Compound, Symmetry, Theory, Result
CuRu2Sc4, R-3m, DFT (r2SCAN), plasma frequency ωp 3.21 eV; root-mean-square Fermi velocity 3.09 ×10⁵ m/s; ρ0 × λ 16.5 ×10⁻¹⁶ Ω m²; minimum plasma frequency 2.99 eV; plasma frequency along the direction where it is highest 3.32 eV; resistivity scaling figure of merit ρλ for the best axis 15.6 ×10⁻¹⁶ Ω m²
Sn2Al2Ca3, Immm, DFT (r2SCAN), plasma frequency ωp 2.58 eV; root-mean-square Fermi velocity 5.24 ×10⁵ m/s; ρ0 × λ 40.1 ×10⁻¹⁶ Ω m²; minimum plasma frequency 1.13 eV; plasma frequency along the direction where it is highest 3.08 eV; resistivity scaling figure of merit ρλ for the best axis 25.6 ×10⁻¹⁶ Ω m²
VTi, P21/m, DFT (r2SCAN), plasma frequency ωp 2.40 eV; root-mean-square Fermi velocity 1.78 ×10⁵ m/s; ρ0 × λ 17.1 ×10⁻¹⁶ Ω m²; minimum plasma frequency 1.92 eV; plasma frequency along the direction where it is highest 2.85 eV; resistivity scaling figure of merit ρλ for the best axis 12.4 ×10⁻¹⁶ Ω m²
SrAgZn2Al, Imm2, DFT (r2SCAN), plasma frequency ωp 5.76 eV; root-mean-square Fermi velocity 7.43 ×10⁵ m/s; ρ0 × λ 11.8 ×10⁻¹⁶ Ω m²; minimum plasma frequency 5.10 eV; plasma frequency along the direction where it is highest 6.16 eV; resistivity scaling figure of merit ρλ for the best axis 10.3 ×10⁻¹⁶ Ω m²
Ba2NbOS3, Immm, DFT (r2SCAN), plasma frequency ωp 1.64 eV; root-mean-square Fermi velocity 3.49 ×10⁵ m/s; ρ0 × λ 71.8 ×10⁻¹⁶ Ω m²; minimum plasma frequency 0.21 eV; plasma frequency along the direction where it is highest 2.14 eV; resistivity scaling figure of merit ρλ for the best axis 37.5 ×10⁻¹⁶ Ω m²
Au7ZnAl2, I4/mmm, DFT (r2SCAN), plasma frequency ωp 7.29 eV; root-mean-square Fermi velocity 11.2 ×10⁵ m/s; ρ0 × λ 10.6 ×10⁻¹⁶ Ω m²; minimum plasma frequency 6.71 eV; plasma frequency along the direction where it is highest 7.57 eV; resistivity scaling figure of merit ρλ for the best axis 9.95 ×10⁻¹⁶ Ω m²
GaZrPt2, Cmcm, DFT (r2SCAN), plasma frequency ωp 3.73 eV; root-mean-square Fermi velocity 5.90 ×10⁵ m/s; ρ0 × λ 22.5 ×10⁻¹⁶ Ω m²; minimum plasma frequency 2.02 eV; plasma frequency along the direction where it is highest 5.35 eV; resistivity scaling figure of merit ρλ for the best axis 12.0 ×10⁻¹⁶ Ω m²
LaAuIn2, Cmcm, DFT (r2SCAN), plasma frequency ωp 3.20 eV; root-mean-square Fermi velocity 4.66 ×10⁵ m/s; ρ0 × λ 26.6 ×10⁻¹⁶ Ω m²; minimum plasma frequency 3.01 eV; plasma frequency along the direction where it is highest 3.51 eV; resistivity scaling figure of merit ρλ for the best axis 23.6 ×10⁻¹⁶ Ω m²
IrHf3Si3, C2/m, DFT (r2SCAN), plasma frequency ωp 2.66 eV; root-mean-square Fermi velocity 3.24 ×10⁵ m/s; ρ0 × λ 25.5 ×10⁻¹⁶ Ω m²; minimum plasma frequency 2.41 eV; plasma frequency along the direction where it is highest 2.96 eV; resistivity scaling figure of merit ρλ for the best axis 22.7 ×10⁻¹⁶ Ω m²
MgCa5Sr2, I4/mmm, DFT (r2SCAN), plasma frequency ωp 2.55 eV; root-mean-square Fermi velocity 2.83 ×10⁵ m/s; ρ0 × λ 24.0 ×10⁻¹⁶ Ω m²; minimum plasma frequency 2.00 eV; plasma frequency along the direction where it is highest 2.78 eV; resistivity scaling figure of merit ρλ for the best axis 20.4 ×10⁻¹⁶ Ω m²
Ni2ZrGe2, P4/nmm, DFT (r2SCAN), plasma frequency ωp 3.90 eV; root-mean-square Fermi velocity 4.67 ×10⁵ m/s; ρ0 × λ 16.1 ×10⁻¹⁶ Ω m²; minimum plasma frequency 3.64 eV; plasma frequency along the direction where it is highest 4.02 eV; resistivity scaling figure of merit ρλ for the best axis 14.4 ×10⁻¹⁶ Ω m²
PdFeY2C, P4/mmm, DFT (r2SCAN), plasma frequency ωp 3.42 eV; root-mean-square Fermi velocity 3.69 ×10⁵ m/s; ρ0 × λ 17.0 ×10⁻¹⁶ Ω m²; minimum plasma frequency 3.12 eV; plasma frequency along the direction where it is highest 3.94 eV; resistivity scaling figure of merit ρλ for the best axis 14.8 ×10⁻¹⁶ Ω m²
Al20Cr2Pr, Fd-3m, DFT (r2SCAN), plasma frequency ωp 3.06 eV; root-mean-square Fermi velocity 3.88 ×10⁵ m/s; ρ0 × λ 23.0 ×10⁻¹⁶ Ω m²; transport spin polarization Pt -10 %
Mo3Ru2N, P4132, DFT (r2SCAN), plasma frequency ωp 2.25 eV; root-mean-square Fermi velocity 1.68 ×10⁵ m/s; ρ0 × λ 17.3 ×10⁻¹⁶ Ω m²
Sn2Pt7MgP2, I4/mmm, DFT (r2SCAN), plasma frequency ωp 4.34 eV; root-mean-square Fermi velocity 5.21 ×10⁵ m/s; ρ0 × λ 16.0 ×10⁻¹⁶ Ω m²; minimum plasma frequency 3.25 eV; plasma frequency along the direction where it is highest 4.80 eV; resistivity scaling figure of merit ρλ for the best axis 13.6 ×10⁻¹⁶ Ω m²
AuCa3N, Pnma, DFT (r2SCAN), plasma frequency ωp 3.08 eV; root-mean-square Fermi velocity 3.96 ×10⁵ m/s; ρ0 × λ 22.7 ×10⁻¹⁶ Ω m²; minimum plasma frequency 2.93 eV; plasma frequency along the direction where it is highest 3.16 eV; resistivity scaling figure of merit ρλ for the best axis 22.1 ×10⁻¹⁶ Ω m²
Mo4W2Nb2Ta, C2/m, DFT (r2SCAN), plasma frequency ωp 6.95 eV; root-mean-square Fermi velocity 8.00 ×10⁵ m/s; ρ0 × λ 8.61 ×10⁻¹⁶ Ω m²; minimum plasma frequency 6.64 eV; plasma frequency along the direction where it is highest 7.34 eV; resistivity scaling figure of merit ρλ for the best axis 7.84 ×10⁻¹⁶ Ω m²
ScY3, Pmmn, DFT (r2SCAN), plasma frequency ωp 2.61 eV; root-mean-square Fermi velocity 3.07 ×10⁵ m/s; ρ0 × λ 23.5 ×10⁻¹⁶ Ω m²; minimum plasma frequency 2.18 eV; plasma frequency along the direction where it is highest 3.30 eV; resistivity scaling figure of merit ρλ for the best axis 15.4 ×10⁻¹⁶ Ω m²
Pt6Rh5Ni, Immm, DFT (r2SCAN), plasma frequency ωp 5.54 eV; root-mean-square Fermi velocity 3.63 ×10⁵ m/s; ρ0 × λ 6.71 ×10⁻¹⁶ Ω m²; minimum plasma frequency 5.25 eV; plasma frequency along the direction where it is highest 5.71 eV; resistivity scaling figure of merit ρλ for the best axis 6.30 ×10⁻¹⁶ Ω m²
V2RhAu, P4/mmm, DFT (r2SCAN), plasma frequency ωp 4.43 eV; root-mean-square Fermi velocity 3.59 ×10⁵ m/s; ρ0 × λ 10.1 ×10⁻¹⁶ Ω m²; minimum plasma frequency 4.13 eV; plasma frequency along the direction where it is highest 4.97 eV; resistivity scaling figure of merit ρλ for the best axis 9.29 ×10⁻¹⁶ Ω m²
Ni13Ho4C4, Cmmm, DFT (r2SCAN), plasma frequency ωp 2.05 eV; root-mean-square Fermi velocity 2.02 ×10⁵ m/s; ρ0 × λ 26.4 ×10⁻¹⁶ Ω m²; minimum plasma frequency 1.83 eV; plasma frequency along the direction where it is highest 2.15 eV; resistivity scaling figure of merit ρλ for the best axis 24.2 ×10⁻¹⁶ Ω m²
In2NiSr2, C2/m, DFT (r2SCAN), plasma frequency ωp 3.16 eV; root-mean-square Fermi velocity 4.44 ×10⁵ m/s; ρ0 × λ 23.6 ×10⁻¹⁶ Ω m²; minimum plasma frequency 1.75 eV; plasma frequency along the direction where it is highest 4.54 eV; resistivity scaling figure of merit ρλ for the best axis 12.2 ×10⁻¹⁶ Ω m²
In5Se, C2/m, DFT (r2SCAN), plasma frequency ωp 5.19 eV; root-mean-square Fermi velocity 9.11 ×10⁵ m/s; ρ0 × λ 17.7 ×10⁻¹⁶ Ω m²; minimum plasma frequency 4.40 eV; plasma frequency along the direction where it is highest 5.93 eV; resistivity scaling figure of merit ρλ for the best axis 14.3 ×10⁻¹⁶ Ω m²
Au6ZrHf, C2/m, DFT (r2SCAN), plasma frequency ωp 5.18 eV; root-mean-square Fermi velocity 6.30 ×10⁵ m/s; ρ0 × λ 12.1 ×10⁻¹⁶ Ω m²; minimum plasma frequency 4.43 eV; plasma frequency along the direction where it is highest 5.60 eV; resistivity scaling figure of merit ρλ for the best axis 10.3 ×10⁻¹⁶ Ω m²